[binary-encounter-Bethe (BEB) theory on G0W0 levels//ωB97X-D3(BJ)] gaseous Zr(NMe2)2(OH)2, name: bis(dimethylamido)dihydroxozirconium (remark: not checked against measurements): total electron-impact ionization cross section at 10 eV = 0.661 Å², total electron-impact ionization cross section at 12 eV = 1.71 Å², total electron-impact ionization cross section at 15 eV = 4.41 Å², total electron-impact ionization cross section at 20 eV = 10.2 Å², total electron-impact ionization cross section at 30 eV = 18.4 Å², total electron-impact ionization cross section at 50 eV = 25.2 Å²
[binary-encounter-Bethe (BEB) theory on G0W0 levels//ωB97X-D3(BJ)] gaseous SiCpH, name: (cyclopentadienyl)hydridosilicon (remark: not checked against measurements): total electron-impact ionization cross section at 10 eV = 0.657 Å², total electron-impact ionization cross section at 12 eV = 1.91 Å², total electron-impact ionization cross section at 15 eV = 3.95 Å², total electron-impact ionization cross section at 20 eV = 7.57 Å², total electron-impact ionization cross section at 30 eV = 12.5 Å², total electron-impact ionization cross section at 50 eV = 16.0 Å²
[binary-encounter-Bethe (BEB) theory on G0W0 levels//ωB97X-D3(BJ)] gaseous WClBr3, name: tribromochlorotungsten (remark: not checked against measurements): total electron-impact ionization cross section at 10 eV = 0.340 Å², total electron-impact ionization cross section at 12 eV = 1.08 Å², total electron-impact ionization cross section at 15 eV = 4.53 Å², total electron-impact ionization cross section at 20 eV = 10.1 Å², total electron-impact ionization cross section at 30 eV = 16.6 Å², total electron-impact ionization cross section at 50 eV = 20.9 Å²
[binary-encounter-Bethe (BEB) theory on G0W0 levels//ωB97X-D3(BJ)] gaseous Nb(O)HEt2, name: diethylhydridooxoniobium (remark: not checked against measurements): total electron-impact ionization cross section at 10 eV = 0.225 Å², total electron-impact ionization cross section at 12 eV = 1.10 Å², total electron-impact ionization cross section at 15 eV = 3.30 Å², total electron-impact ionization cross section at 20 eV = 7.71 Å², total electron-impact ionization cross section at 30 eV = 13.8 Å², total electron-impact ionization cross section at 50 eV = 18.6 Å²
[binary-encounter-Bethe (BEB) theory on G0W0 levels//ωB97X-D3(BJ)] gaseous TaF2, name: tantalum difluoride (remark: not checked against measurements; a ground state's spin is unsure): total electron-impact ionization cross section at 10 eV = 0.435 Å², total electron-impact ionization cross section at 12 eV = 1.02 Å², total electron-impact ionization cross section at 15 eV = 1.75 Å², total electron-impact ionization cross section at 20 eV = 3.29 Å², total electron-impact ionization cross section at 30 eV = 5.35 Å², total electron-impact ionization cross section at 50 eV = 7.04 Å²
[binary-encounter-Bethe (BEB) theory on G0W0 levels//ωB97X-D3(BJ)] gaseous Ru(O2CH), name: (formato)ruthenium (remark: not checked against measurements): total electron-impact ionization cross section at 10 eV = 0.418 Å², total electron-impact ionization cross section at 12 eV = 1.34 Å², total electron-impact ionization cross section at 15 eV = 2.96 Å², total electron-impact ionization cross section at 20 eV = 5.52 Å², total electron-impact ionization cross section at 30 eV = 8.93 Å², total electron-impact ionization cross section at 50 eV = 11.8 Å²
[binary-encounter-Bethe (BEB) theory on G0W0 levels//ωB97X-D3(BJ)] gaseous NiBr, name: nickel monobromide (remark: not checked against measurements): total electron-impact ionization cross section at 10 eV = 0.159 Å², total electron-impact ionization cross section at 12 eV = 0.737 Å², total electron-impact ionization cross section at 15 eV = 1.82 Å², total electron-impact ionization cross section at 20 eV = 3.28 Å², total electron-impact ionization cross section at 30 eV = 5.27 Å², total electron-impact ionization cross section at 50 eV = 7.08 Å²
[binary-encounter-Bethe (BEB) theory on Hartree-Fock orbitals with an ωB97M-V threshold] gaseous LaH(NHMe)2, name: hydridobis(methylamido)lanthanum (remark: not checked against measurements): total electron-impact ionization cross section at 10 eV = 0.788 Å²
[binary-encounter-Bethe (BEB) theory on G0W0 levels//ωB97X-D3(BJ)] gaseous MoCl2Br2, name: dibromodichloromolybdenum (remark: not checked against measurements): total electron-impact ionization cross section at 10 eV = 0.137 Å², total electron-impact ionization cross section at 12 eV = 0.700 Å², total electron-impact ionization cross section at 15 eV = 3.69 Å², total electron-impact ionization cross section at 20 eV = 8.87 Å², total electron-impact ionization cross section at 30 eV = 15.1 Å², total electron-impact ionization cross section at 50 eV = 19.5 Å²
[binary-encounter-Bethe (BEB) theory on G0W0 levels//ωB97X-D3(BJ)] gaseous tBuCHO, name: 2,2-dimethylpropanal (remark: not checked against measurements): total electron-impact ionization cross section at 10 eV = 0.00257 Å², total electron-impact ionization cross section at 12 eV = 0.189 Å², total electron-impact ionization cross section at 15 eV = 1.25 Å², total electron-impact ionization cross section at 20 eV = 4.43 Å², total electron-impact ionization cross section at 30 eV = 9.44 Å², total electron-impact ionization cross section at 50 eV = 13.8 Å²